A $\mathrm{Er_{Nb}}$ center in ilmenite-type lithium niobate in R$\bar{3}$ (1 out of 8) was studied in SevenNet-l3i5+D3(BJ) (machine-learned potential) (remark: doubtful: the cells may differ in a second way, such as a distortion that only some of them made, so their differences needn't come from the stated change), where its substitutional energy equals 2.60 eV. A $\mathrm{Al_{Sn}}$ center in RbSnBi in P6$_3$mc (1 out of 8) was studied in r²SCAN+rVV10, where its substitutional energy equals 0.80 eV. A $\mathrm{Te_{S}}$ center (site 2 of 3) in wurtzite-stannite Cu$_2$CdSiS$_4$ (1 out of 16) was studied in r²SCAN+D3(BJ), where its substitutional energy equals 1.50 eV. Within HSE06, a $\mathrm{Ni_{Si}}$ center in Ba$_3$SiO$_5$ (tribarium silicate) in I4/mcm (1 out of 4) is found to have a substitutional energy of 8.43 eV. A $\mathrm{Pb_{Bi}}$ center in Ba$_5$Sn$_2$Bi in Fmmm (1 out of 4) was studied in PET-OMAD-S (machine-learned potential), where its substitutional energy equals 0.86 eV. Within PBEsol, a $\mathrm{O_{C}}$ center in 211 MAX phase vanadium aluminum carbide (1 out of 8) is found to have a substitutional energy of -2.02 eV. Within HSE06, Sn substituting for Bi in Na2Li2CaBi2 in R-3m (1 in 8) is found to have a substitutional energy of 1.46 eV. Se substituting for Sb in In4As3Sb in P1 (1 in 4) was studied in r²SCAN+SOC (remark: doubtful: it includes the strain energy of another functional's geometry), where its substitutional energy equals -0.34 eV. A $\mathrm{I_{Se}}$ center (site 3 of 5) in Pb$_2$Sn$_4$SSe$_5$ in P1 (1 out of 10) was studied in PBEsol, where its substitutional energy equals 0.56 eV. Within HSE06, a Sc-on-Sn substitution in stannite-type SnHgCu₂Te₄ (1/4 substitution) (remark: doubtful: it includes the strain energy of another functional's geometry) is found to have a substitutional energy of -1.63 eV. Within r²SCAN+rVV10, a $\mathrm{Pt_{In}}$ center in cubic indium germanate (1 out of 8) is found to have a substitutional energy of 4.59 eV. Within r²SCAN+rVV10, a $\mathrm{Ni_{Ru}}$ center in Ta$_2$RuCo$_5$ in Cmmm (1 out of 4) is found to have a substitutional energy of -0.29 eV. Nb substituting for Bi in rhombohedral BiFeO3 in R3c (1 in 8) was studied in PBEsol (remark: doubtful), where its substitutional energy equals -2.53 eV. A $\mathrm{Pb_{Al}}$ center (site 1 of 3) in AgAl$_5$ in P$\bar{3}$m1 (1 out of 20) was studied in LDA, where its substitutional energy equals 1.44 eV. Within PBEsol, a $\mathrm{Ca_{Sr}}$ center in Sr$_2$Cu$_3$InSn$_4$ in C222 (1 out of 6) is found to have a substitutional energy of 0.26 eV. Within PBEsol, a $\mathrm{Fe_{Ir}}$ center (13-fold site) in Ti$_2$Ir$_6$B in P4/mmm (1 out of 24) is found to have a substitutional energy of 0.51 eV. A $\mathrm{Ga_{Cu}}$ center (site 1 of 2) in kesterite copper zinc germanium sulfide (1 out of 8) was studied in r2SCAN (remark: doubtful), where its substitutional energy equals 1.78 eV. A $\mathrm{Br_{S}}$ center (site 2 of 3) in SnPtS$_3$Te in P3m1 (1 out of 12) was studied in mBEEF (remark: doubtful: it includes the strain energy of another functional's geometry), where its substitutional energy equals 1.04 eV. A $\mathrm{Ag_{Cu}}$ center in Cu$_2$InGaS$_4$ in I$\bar{4}$2m (1 out of 8) was studied in mBEEF (remark: doubtful: it includes the strain energy of another functional's geometry), where its substitutional energy equals 0.33 eV. A $\mathrm{Ge_{Ga}}$ center (site 3 of 3) in Ba$_2$MgGa$_4$Al$_3$ in C222 (1 out of 12) was studied in PBEsol, where its substitutional energy equals -0.26 eV. Se substituting for S in HgIn4P4S in R3m (1 in 4) was studied in PET-OMat-S (machine-learned potential), where its substitutional energy equals -0.01 eV. Sb substituting for Mg in Cs3MgH5 in I4/mcm (1 in 4) was studied in vdW-DF2 (remark: doubtful: it includes the strain energy of another functional's geometry), where its substitutional energy equals 3.38 eV. Within LDA, a $\mathrm{Pb_{Sb}}$ center in Zr$_6$RhSb$_2$ in P31m (1 out of 6) (remark: doubtful: it includes the strain energy of another functional's geometry) is found to have a substitutional energy of 1.39 eV. A $\mathrm{Bi_{Ge}}$ center in YGeS in I4/mmm (1 out of 10) was studied in PBEsol (remark: doubtful), where its substitutional energy equals -0.05 eV. Within PBEsol, a $\mathrm{B_{N}}$ center in NbCrN in P4/nmm (1 out of 8) is found to have a substitutional energy of 2.27 eV. A $\mathrm{Sb_{Si}}$ center (site 3 of 10) in Si$_5$C in Cm (1 out of 30) was studied in r2SCAN, where its substitutional energy equals 1.73 eV. A $\mathrm{Mn_{Fe}}$ center in FePt$_5$ in P$\bar{6}$2m (1 out of 6) was studied in r²SCAN+rVV10, where its substitutional energy equals -0.71 eV. Within LDA, a $\mathrm{P_{Sb}}$ center (site 2 of 4) in In$_5$AlAs$_2$Sb$_4$ in P1 (1 out of 12) (remark: doubtful: it includes the strain energy of another functional's geometry) is found to have a substitutional energy of -0.21 eV. Within HSE06+D3(BJ), a $\mathrm{Cl_{S}}$ center (site 5 of 8) in TaNb$_2$WS$_8$ in R3m (1 out of 24) is found to have a substitutional energy of -0.46 eV. A $\mathrm{Ge_{Bi}}$ center in a sheet of CuZnBi (1 out of 8) was studied in HSE06 (remark: doubtful: it includes the strain energy of another functional's geometry), where its substitutional energy equals 0.81 eV. Within LDA, Hf substituting for U in UReB3 in P63/mmc (1 in 6) is found to have a substitutional energy of -0.15 eV. A $\mathrm{C_{P}}$ center (site 2 of 2) in GaAl$_6$P$_4$As$_3$ in Imm2 (1 out of 8) was studied in r²SCAN-L (remark: doubtful: it includes the strain energy of another functional's geometry), where its substitutional energy equals 2.43 eV.